DFT results

Task: estimate the PBEsol ΔSCF on r²SCAN+rVV10 geometries result for a surface Ga atom (bonded to 3 O, and to F of the adsorbate; 0.1 Å below the adsorbate-free surface's top heavy atom; one of 3 alike) beside intact adsorbed MoF6 on clean β-Ga₂O₃(010) surface (θ = 0.73 nm⁻²) (remark: its lab check passed, but had no case like this; the surface is metastable, as it has a lower form; partly dissociated, with a bond stretched by over 18%; its calibration, in a metal, may not carry over; at best metastable, as a reacted form is lower; a bond of the surface opens).
Answer: binding energy E_b of the gallium 2p3/2 level with respect to the vacuum level of the surface without adsorbates (calibrated to one measured line) 1122.82 eV